Computed values

formula & space group & case & theory & result \\
\hline
orthorhombic AgAlO$_{2}$ & - & Ta$_\text{Al}$ defect, sublattice concentration 1/8 & DFT-r2SCAN & cell parameter a 5.393 angstrom; lattice parameter b 6.862 angstrom; cell length c 5.722 angstrom; average distance from the impurity site to the 4 nearest atoms 1.892 angstrom; volumetric strain based on volume per atom 3.955 % \\
LaZrNi$_{2}$Ge$_{2}$ & P$\bar{3}$m1 & - & DFT-HSE06 & electronic density of states near the Fermi level (within about 0.2 eV) 0.349 states/eV per atom \\